Simulation summary

* Al₂Ru₃Mo (P4/mmm): HSE12s near-Fermi-level density of states (DOS, window half-width ≈ 0.4 eV) 0.359 states/eV per atom
* CoRu3Pd4Si4 (I-42m): HSE12s near-Fermi-level density of states (DOS, window half-width ≈ 0.4 eV) 0.347 states/eV per atom, near-E_F spin polarization -30.38 %, maximum local spin moment 2.470 μ_B
* Sn2Si (C2/m): GGA-PBEsol (remark: doubtful: it relaxed to a cell whose proportions differ from the given one's by over 8%) near-Fermi-level density of states (DOS, window half-width ≈ 0.4 eV) 0.134 states/eV per atom, max. Γ phonon freq. (computed cell) 371.9 cm⁻¹
* AlCuV (P4/nmm): OFR2 near-Fermi-level density of states (DOS, window half-width ≈ 0.4 eV) 0.563 states/eV per atom
* Mg2Pd3Sn (C2/m): r²SCAN near-Fermi-level density of states (DOS, window half-width ≈ 0.4 eV) 0.340 states/eV per atom
* WIr₃O₈ (Immm): BLYP near-Fermi-level density of states (DOS, window half-width ≈ 0.4 eV) 0.446 states/eV per atom, maximum local spin moment 0.000 μ_B
* Zr₅HfN₆ (P6̄m2): r²SCAN+SOC near-Fermi-level density of states (DOS, window half-width ≈ 0.4 eV) 0.258 states/eV per atom
* Ni₄Ti (I4/m): r²SCAN near-Fermi-level density of states (DOS, window half-width ≈ 0.4 eV) 1.206 states/eV per atom
* NiRuWNb (P1̄): vdW-DF2 near-Fermi-level density of states (DOS, window half-width ≈ 0.4 eV) 0.767 states/eV per atom
* Tl₄HgCd₃Cl₄ (I4̄2m), +1.2% biaxial strain in the (001) plane: r²SCAN (remark: doubtful) near-Fermi-level density of states (DOS, window half-width ≈ 0.4 eV) 0.090 states/eV per atom
* PtNiGd₂Cd₂Ge₄ (C222): PBEsol+U near-Fermi-level density of states (DOS, window half-width ≈ 0.4 eV) 0.273 states/eV per atom, near-E_F spin polarization 0.58 %, maximum local spin moment 6.921 μ_B
* HfTe (Pnma): r²SCAN near-Fermi-level density of states (DOS, window half-width ≈ 0.4 eV) 0.368 states/eV per atom, max. Γ phonon freq. (computed cell) 175.0 cm⁻¹
* BiAg₂Cs (Pmmn): LDA (VWN) near-Fermi-level density of states (DOS, window half-width ≈ 0.4 eV) 0.147 states/eV per atom
* TiNi2 (Cmcm): TASK near-Fermi-level density of states (DOS, window half-width ≈ 0.4 eV) 0.744 states/eV per atom
* D019 Co₃Mo (P6₃/mmc): r²SCAN-L near-Fermi-level density of states (DOS, window half-width ≈ 0.4 eV) 0.836 states/eV per atom, near-E_F spin polarization 1.82 %, maximum local spin moment 0.518 μ_B
* PtAl₂ (I4/mcm): r²SCAN+rVV10 near-Fermi-level density of states (DOS, window half-width ≈ 0.4 eV) 0.362 states/eV per atom